{"compound": "F11Np2Th", "space_group": "Ibam", "method": "r2SCAN+U", "spin polarisation of current [%]": 100}